First-principles data

| crystal | symmetry | case | method | remark | result |
|---|---|---|---|---|---|
| WSSe | - | 2D slab, isotropic in-plane strain of -0.8% | PBE0@PBE | doubtful | valence band maximum below the vacuum level 6.3 eV |
| V3Mn3Ga2N2 | P-4m2 | biaxial ε∥ = -1.5%, (110) plane | PBEsol | - | electronic density of states near the Fermi level (within about 0.2 eV) 0.865 states/eV per atom; spin polarization P close to the Fermi level -3.82 %; largest on-site spin moment 2.006 Bohr magnetons |